Simulation summary

crystal  space group  case  method  avg. 1NN radial relaxation around the defect (+ outward, − inward) [Å]  greatest distance moved by any host atom [Å]
FePd2Ni  P2/m  neutral Ni-on-Pd antisite (next to 4 Fe, 2 Ni and 6 Pd), 32-atom cell  DFT-PBEsol  -0.043  0.058
orthorhombic ordered Ga0.4Al0.6P0.6Sb0.4  Imm2, no. 44  neutral Sb vacancy, 30-atom cell  DFT (r2SCAN)  -0.296  0.602
trigonal CaH2O2  P-3m1, no. 164  neutral Ca vacancy, 45-atom cell  DFT (r2SCAN)  0.381  0.382
rhombohedral ordered Ge3.5Si2.5C  R3m, no. 160  neutral Si vacancy (next to 4 Ge), 42-atom cell  DFT (r2SCAN)  -0.208  0.596